SCAN gives MgAuAgIn [F-43m] a density of states within about 0.2 eV of the Fermi level of 0.214 states/eV per atom and a mean Fermi velocity of 13.78 10⁵ m/s. r2SCAN gives FePd [I41/amd] (+0.5% biaxial strain in the (001) plane) a density of states within about 0.2 eV of the Fermi level of 0.901 states/eV per atom, a mean Fermi velocity of 3.152 10⁵ m/s, a spin polarisation near the Fermi level of -72.38 %, a largest spin moment on one atom of 3.278 μB, an energy relative to the unstrained cell of 0.346 meV/atom and a mean in-plane stress, positive in tension of 0.912 GPa. Experimentally, unstrained FePd (P4/mmm) has an ordered moment of 2.9 μB (for Fe, neutron diffraction). optB86b-vdW predicts that LaPdGa2Si [Imm2] has a density of states within about 0.2 eV of the Fermi level of 0.265 states/eV per atom. LDA gives PtNb [P4/mmm] a density of states within about 0.2 eV of the Fermi level of 0.566 states/eV per atom and a mean Fermi velocity of 6.419 10⁵ m/s. MS1 gives TaNb2 [C2/m] (under uniaxial strain of +1% in the [100] direction) a density of states within about 0.2 eV of the Fermi level of 1.415 states/eV per atom, a mean Fermi velocity of 4.756 10⁵ m/s, an energy relative to the unstrained cell of 0.680 meV/atom and a uniaxial stress, positive in tension of 1.175 GPa. r2SCAN predicts that MgLaScCd [F-43m] (+2% uniaxial strain along [100]) has a density of states within about 0.2 eV of the Fermi level of 1.119 states/eV per atom, a mean Fermi velocity of 2.548 10⁵ m/s, an energy relative to the unstrained cell of 1.839 meV/atom and a uniaxial stress, positive in tension of 1.187 GPa. LDA predicts that Al3CuZr3Ge2 [P-62m] (remark: doubtful: the average over energy may be far from the value at the Fermi level itself, and can even change the other way) has a density of states within about 0.2 eV of the Fermi level of 0.331 states/eV per atom. MS2 gives BaAuIn3 [I4mm] (+1% biaxial strain in the (110) plane) a density of states within about 0.2 eV of the Fermi level of 0.400 states/eV per atom. SCAN gives D022 Pd3Ta [I4/mmm] a density of states within about 0.2 eV of the Fermi level of 0.326 states/eV per atom and a mean Fermi velocity of 5.691 10⁵ m/s. HSE12 predicts that Zr3SiSe [Cmcm] has a density of states within about 0.2 eV of the Fermi level of 0.243 states/eV per atom. PBEsol gives GaAgBaGe2 [I-4m2] a density of states within about 0.2 eV of the Fermi level of 0.292 states/eV per atom, a Drude plasma energy (mean over directions) of 3.134 eV, a Drude plasma energy (in the basal plane) of 3.174 eV, a Drude plasma energy (along c) of 3.052 eV, a resistivity times mean free path, ρλ (mean over directions) of 33.86 10⁻¹⁶ Ω m² and a resistivity times mean free path, ρλ (in the basal plane) of 33.99 10⁻¹⁶ Ω m². MS1 predicts that PdTiGe [P-62m] has a density of states within about 0.2 eV of the Fermi level of 0.487 states/eV per atom. HSE06 predicts that MoHf2N3 [Immm] has a density of states within about 0.2 eV of the Fermi level of 0.256 states/eV per atom. PBEsol gives Li7Ni [Fm-3m] a density of states within about 0.2 eV of the Fermi level of 0.435 states/eV per atom, a shear modulus (Hill average) of 9.16 GPa, a Young's modulus (Hill average) of 24.19 GPa, an elastic constant C11 of 27.54 GPa, an elastic constant C12 of 19.79 GPa and an elastic constant C44 of 16.10 GPa. r2SCAN predicts that ZnCuYLa [P4mm] (in the LaYAuZn lattice) has a density of states within about 0.2 eV of the Fermi level of 0.927 states/eV per atom, a mean Fermi velocity of 3.139 10⁵ m/s, a Drude plasma energy (mean over directions) of 3.911 eV, a Drude plasma energy (in the basal plane) of 4.163 eV, a Drude plasma energy (along c) of 3.351 eV and a resistivity times mean free path, ρλ (mean over directions) of 14.07 10⁻¹⁶ Ω m². rSCAN predicts that RhIr5 [P4/mmm] has a density of states within about 0.2 eV of the Fermi level of 0.940 states/eV per atom.